DFT results

With SevenNet-l3i5 (machine-learned potential), we obtain for intermetallic CrRh₂ [P6₃/mmc, no. 194] (-1% (112̄0) biaxial strain) a strain-induced change in total energy of 2.348 meV atom⁻¹ and an average in-plane normal stress (+ tensile, − compressive) of -2.816 GPa. Calculations on GaGeP [P3m1] (+1.5% shear strain between [0001] and [11-20]) with PET-OMat-S (machine-learned potential) yield a strain-induced change in total energy of 0.634 meV atom⁻¹ and a shear component of the stress tensor of 0.622 GPa. Calculations on TiPdGe [F-43m] (-1.5% biaxial strain in the (110) plane) with r2SCAN yield a strain-induced change in total energy of 6.698 meV atom⁻¹ and an average in-plane normal stress (+ tensile, − compressive) of -4.067 GPa. With rigid-ion Morse (force field), we obtain for MgAl2O4 spinel [Fd-3m] (-1.5% uniaxial strain along [111]) a strain-induced change in total energy of 2.007 meV atom⁻¹ and a longitudinal stress in uniaxial tension (+) or compression (−) of -4.539 GPa. With optB88-vdW, we obtain for NaRa₂O₆Br [Fm3̄m, no. 225] (-1.5% (001) biaxial strain) a strain-induced change in total energy of 3.578 meV atom⁻¹ and an average in-plane normal stress (+ tensile, − compressive) of -2.430 GPa. Calculations on the lead tin mercury sulfide Pb₂Sn₂HgS₅ [Cm, no. 8] (+1.5% biaxial (010) strain at constant perpendicular cell length) with r2SCAN+rVV10 yield a strain-induced change in total energy of 3.988 meV atom⁻¹ and an average in-plane normal stress (+ tensile, − compressive) of 1.609 GPa. Calculations on AlSiCN [P3m1, no. 156] (-3% (112̄0) biaxial strain) with PET-OMAD-S+D3(BJ) (machine-learned potential) yield a strain-induced change in total energy of 26.58 meV atom⁻¹ and an average in-plane normal stress (+ tensile, − compressive) of -13.96 GPa. With BLYP, we obtain for Ag4TiTe4 [I-42m] (-1.5% biaxial strain in the (110) plane) a strain-induced change in total energy of 2.250 meV atom⁻¹ and an average in-plane normal stress (+ tensile, − compressive) of -0.744 GPa. With MACE-MPA-0 (machine-learned potential), we obtain for LiIBr2 [P63/mmc] (-1% uniaxial strain along [1-100]) a strain-induced change in total energy of 0.180 meV atom⁻¹ and a longitudinal stress in uniaxial tension (+) or compression (−) of -0.186 GPa. With SevenNet-0 (machine-learned potential), we obtain for the cesium lithium bismuth bromide CsLi₂BiBr₆ [R3̄, no. 148] (-0.5% (101̄0) biaxial strain) a strain-induced change in total energy of 0.104 meV atom⁻¹ and an average in-plane normal stress (+ tensile, − compressive) of -0.087 GPa. Calculations on AgSeO₃ [P2₁/m, no. 11] (+4.5% biaxial (001) strain at constant perpendicular cell length) with r2SCAN yield a strain-induced change in total energy of 22.87 meV atom⁻¹ and an average in-plane normal stress (+ tensile, − compressive) of 5.684 GPa. Calculations on rocksalt barium monoxide [Fm3̄m, no. 225] (-0.5% (001) biaxial strain) with LDA yield a strain-induced change in total energy of 0.646 meV atom⁻¹ and an average in-plane normal stress (+ tensile, − compressive) of -0.918 GPa. Calculations on thortveitite (scandium pyrosilicate) [C2/m, no. 12] (+1.5% (100) biaxial strain) with LDA yield a strain-induced change in total energy of 3.507 meV atom⁻¹ and an average in-plane normal stress (+ tensile, − compressive) of 3.609 GPa. Calculations on AlGa₂PAs₂ [I4̄m2, no. 119] (uniaxial [100] strain of +2%) with SevenNet-l3i5 (machine-learned potential) yield a strain-induced change in total energy of 2.525 meV atom⁻¹ and a longitudinal stress in uniaxial tension (+) or compression (−) of 1.803 GPa. With PBEsol, we obtain for thortveitite-type indium pyrosilicate (uniaxial [001] strain of +2%) a strain-induced change in total energy of 2.172 meV atom⁻¹ and a longitudinal stress in uniaxial tension (+) or compression (−) of 2.951 GPa. With PBEsol, we obtain for HfO2 [Pca21] (+3.6% shear strain between [100] and [010]) a strain-induced change in total energy of 5.984 meV atom⁻¹ and a shear component of the stress tensor of 4.797 GPa. With r2SCAN, we obtain for ordered Sr₀.₅Ca₀.₅O [I4₁/amd, no. 141] (uniaxial [110] strain of +1.5%) a strain-induced change in total energy of 1.721 meV atom⁻¹ and a longitudinal stress in uniaxial tension (+) or compression (−) of 2.357 GPa. Calculations on BaCF [C2/m, no. 12] (+2.4% (001) biaxial strain) with BEEF-vdW yield a strain-induced change in total energy of 4.708 meV atom⁻¹ and an average in-plane normal stress (+ tensile, − compressive) of 1.457 GPa. Calculations on Mg₂Zn₃S₄Te [R3m, no. 160] (-1.5% (0001) biaxial strain) with SevenNet-0 (machine-learned potential) yield a strain-induced change in total energy of 3.482 meV atom⁻¹ and an average in-plane normal stress (+ tensile, − compressive) of -1.630 GPa. Calculations on intermetallic TaPtAl [F4̄3m, no. 216] (-3.6% uniaxial deformation along [110], cell otherwise fixed) with EAM (force field) yield a strain-induced change in total energy of 1.350 meV atom⁻¹ and a longitudinal stress in uniaxial tension (+) or compression (−) of -0.639 GPa. With MACE-MPA-0 (machine-learned potential), we obtain for Ag₂ZnSiS₄ [Pc, no. 7] (+3% (010) biaxial strain) a strain-induced change in total energy of 10.03 meV atom⁻¹ and an average in-plane normal stress (+ tensile, − compressive) of 2.437 GPa. With PET-OMat-S (machine-learned potential), we obtain for calcium dioxide [Immm, no. 71] (-2.25% biaxial (100) strain at constant perpendicular cell length) a strain-induced change in total energy of 9.086 meV atom⁻¹ and an average in-plane normal stress (+ tensile, − compressive) of -5.235 GPa. Calculations on 4H-germanium [P6₃/mmc, no. 194] (+1.2% (112̄0) biaxial strain) with SCAN yield a strain-induced change in total energy of 2.953 meV atom⁻¹ and an average in-plane normal stress (+ tensile, − compressive) of 1.809 GPa. Calculations on NbRu2Al [Fm-3m] (+1.5% uniaxial strain along [111], other dimensions held) with SevenNet-0 (machine-learned potential) yield a strain-induced change in total energy of 2.035 meV atom⁻¹ and a longitudinal stress in uniaxial tension (+) or compression (−) of 3.073 GPa.